gas-phase dissociative electron attachment e⁻ + GeMe3(dmp) → GeMe3 + dmp⁻, dmp: 3-dimethylaminopropyl by B2GP-PLYP-D3(BJ)//ωB97X-D3(BJ) (remark: not checked against measurements) -> thermodynamic energy threshold E_thr at 0 K 3.39 eV
gas-phase dissociative ionization e⁻ + LaCl3(PMe3) → LaCl3 + PMe3⁺ + 2 e⁻ by PBE0-D3(BJ)//ωB97X-D3(BJ) (remark: not checked against measurements) -> thermodynamic energy threshold E_thr at 0 K 8.91 eV
dissociative electron attachment to gas-phase TiCl3(OAc) yielding Cl⁻ and TiCl2(OAc) by CCSD(T)//ωB97X-D3(BJ) (remark: not checked against measurements; some of this molecule's thresholds have a large triples correction) -> thermodynamic energy threshold E_thr at 0 K -0.16 eV
gas-phase ion-pair formation e⁻ + Zn(dmp)2 → Zn(dmp)⁻ (rearranged) + dmp⁺ (rearranged) + e⁻, dmp: 3-dimethylaminopropyl by PBE0-D3(BJ)//ωB97X-D3(BJ) (remark: not checked against measurements) -> thermodynamic energy threshold E_thr at 0 K 7.75 eV
the gas-phase dissociative electron attachment e⁻ + RhCp(vtms) → Rh(vtms)⁻ + Cp, vtms: vinyltrimethylsilane by B2GP-PLYP-D3(BJ)//ωB97X-D3(BJ) (remark: not checked against measurements) -> thermodynamic energy threshold E_thr at 0 K 2.78 eV
the gas-phase dissociative electron attachment e⁻ + ZrCl3(OAc) → ZrCl3 + OAc⁻ by CCSD(T)//ωB97X-D3(BJ) (remark: not checked against measurements) -> thermodynamic energy threshold E_thr at 0 K 2.19 eV
gas-phase dissociative electron attachment e⁻ + AlMe2(CH2tBu) → AlMe2⁻ + CH2tBu by CCSD(T)//ωB97X-D3(BJ) (remark: not checked against measurements) -> thermodynamic energy threshold E_thr at 0 K 2.43 eV
gas-phase dissociative ionization e⁻ + Fe(CO)4(NMe3) → Fe(CO)3(NMe3)⁺ + CO + 2 e⁻ by r2SCAN-D4//ωB97X-D3(BJ) (remark: not checked against measurements; the double hybrid and the other functionals disagree; a ground state's spin is unsure) -> thermodynamic energy threshold E_thr at 0 K 8.39 eV